Computed values

formula & symmetry & system & functional & remark & result \\
\hline
Cd2Hg2STe3 & Pmm2 & As substituting for Te (site 1 of 3), 1 in 12 & PBEsol+D3(BJ) & doubtful: it includes the strain energy of another functional's geometry & substitution energy 1.02 eV \\
Hf3TiCr2Ir2 & I4mm & - & PBEsol & - & density of electronic states g(E) within roughly 0.4 eV on either side of the Fermi level 0.824 states/eV per atom; spin polarisation of the electronic states near the Fermi level -24.78 %; Hill shear modulus 74.97 GPa; isotropic Young's modulus in the Voigt–Reuss–Hill (VRH) scheme 198.1 GPa; largest atomic spin magnetic moment 0.856 μB; ΔE_mix vs. P4/mmm Hf2CrIr and P4/mmm Ti2CrIr 26.18 meV/atom \\
Y2Zn5Si & P21/m & Cu substituting for Zn (3-fold site), 1 in 20 & LDA & - & density of electronic states g(E) within roughly 0.4 eV on either side of the Fermi level 0.394 states/eV per atom \\
Ti2Pt2S3Se5 & Pm & neutral S vacancy (site 2 of 3), 24-atom cell, from the pure elements & HSE06+D3(BJ) & doubtful: it includes the strain energy of another functional's geometry & ΔEf 2.60 eV \\
orthorhombic PtVTi2N & Cmmm, no. 65 & - & rMS-RPBEl & doubtful: the average over energy may be far from the value at the Fermi level itself, and can even change the other way & density of electronic states g(E) within roughly 0.4 eV on either side of the Fermi level 0.733 states/eV per atom \\
monoclinic ordered KI1.5Br0.5 & C2/m, no. 12 & - & HSE06 & doubtful: it includes the strain energy of another functional's geometry & formation enthalpy -1.13 eV atom⁻¹ \\
Zr3Pt2PdZn3 & P-62m & - & SOGGA & doubtful: it includes the strain energy of another functional's geometry & formation enthalpy -0.74 eV atom⁻¹ \\
Ra2TeH2 & - & (101) thin film, thickness: approx. 8 Å, indexing: ordered cell, substitution: F for outermost H & r2SCAN & - & electron affinity χ 0.56 eV \\
monoclinic RhCo3Mg2Ca4 & C2, no. 5 & - & PBEsol & - & calculated density 4.008 g/cm3; avg. NN distance rNN 2.665 Å; lattice constant a 9.908 Å; unit-cell edge length b 5.202 Å; c-axis lattice parameter 8.760 Å; ∠(a, c) of the conventional cell 116.3 ° \\
trigonal Mo2VCsO8 & P-3m1, no. 164 & (10-10) slab, film 14.7 angstroms in thickness & HSE06 & - & VBM depth below vacuum 5.44 eV \\
hexagonal Os2Yb & P63/mmc, no. 194 & Sr on the Yb site, 1/12 substitution & optB86b-vdW & doubtful: it includes the strain energy of another functional's geometry & substitution energy 1.48 eV \\
Ge3Se2Te & P21/m & (010) surface, 6.1 Å film & r2SCAN & - & electron affinity χ 4.36 eV \\
Ni8Si & I4/mmm & neutral Si-on-Ni antisite (next to 10 Ni and 2 Si), 27-atom cell, Ni-rich & r2SCAN & - & ΔEf 0.36 eV \\
orthorhombic InTi2 & Cmcm, no. 63 & Ga on the In site, 1/12 substitution & LDA & doubtful: it includes the strain energy of another functional's geometry & substitution energy -0.47 eV \\
trigonal ordered Ta0.5Nb0.5N & P3m1, no. 156 & Ti on the Nb site (site 4 of 4), with 8.33% titanium & PBEsol & - & density of electronic states g(E) within roughly 0.4 eV on either side of the Fermi level 0.220 states/eV per atom \\
tetragonal Cu4PdY5 & P4/mmm, no. 123 & (110) slab, film 7.3 angstroms in thickness & r2SCAN & - & density of electronic states g(E) within roughly 0.2 eV on either side of the Fermi level 0.805 states/eV per atom \\
Zn3SSeTe & Imm2 & (100) surface, 8.1 Å film & r2SCAN+D3(BJ) & - & electron affinity χ 3.53 eV \\
CaY2Cu & P4/mmm & (110) surface, 4.9 Å film & HSE06 & - & work function 2.94 eV \\
PtAuAg2 & C2/m & (010) surface, 7.1 Å film & PET-MAD-S 1.6 (machine-learned potential) & - & surface energy per unit area 1.31 J/m2 \\
tetragonal Hf3Si & I4/mmm, no. 139 & (100) slab, film 8.2 angstroms in thickness & PBEsol & - & work function 3.99 eV \\
tetragonal AlFe2B2 & P4/mbm, no. 127 & (101) slab, film 8.8 angstroms in thickness & PBEsol & - & net spin moment 0.25 μB per atom \\
LiSrAs & Pnma & - & PBEsol & - & bulk modulus 42 GPa \\
rhombohedral Al3Ga2In2N7 & R3m, no. 160 & neutral In monovacancy (site 1 of 2), vs. pure elements, 42 atoms/cell & r2SCAN & - & ΔEf 5.59 eV \\
Mg2CdS2Se & Cmc21 & (100) surface, 6.2 Å film & LDA & - & VBM depth below vacuum 6.11 eV \\
Heusler GaMnCo2 & Fm-3m, no. 225 & Mg on the Mn site, 1/8 substitution & PBEsol & - & substitution energy 0.61 eV \\
monoclinic ordered In0.75Al0.25As & Cm, no. 8 & Ti on the Al site (site 2 of 2), 1/6 substitution & LDA & doubtful: the moment doesn't fit the electron count, so bands are partly filled on this k-mesh & cell spin magnetic moment 0.778 μB; largest atomic spin magnetic moment 0.860 μB \\
Nb3Mo13 & Pm-3m & - & r2SCAN & - & calculated band gap 0.00 eV \\
tetragonal YLa4Mg5 & P4/mmm, no. 123 & (110) slab, film 11.0 angstroms in thickness & LDA & - & calculated band gap 0.00 eV \\
orthorhombic ScAsSe & Pnma, no. 62 & (001) slab, film 4.5 angstroms in thickness & r2SCAN & - & VBM depth below vacuum 5.59 eV \\
tetragonal TiTe & P4/nmm, no. 129 & - & r2SCAN+D3(BJ) & - & density of electronic states g(E) within roughly 0.2 eV on either side of the Fermi level 0.637 states/eV per atom; avg. Fermi velocity vF 2.363 10⁵ m/s \\
orthorhombic SnNi3 & Pmmn, no. 59 & (001) slab, film 9.0 angstroms in thickness & PBEsol & - & density of electronic states g(E) within roughly 0.2 eV on either side of the Fermi level 0.989 states/eV per atom \\
rhombohedral AuPd3Ca2 & R-3m, no. 166 & neutral H interstitial, vs. pure elements, 24 atoms/cell & r2SCAN+rVV10+SOC & doubtful: it includes the strain energy of another functional's geometry & ΔEf 0.02 eV \\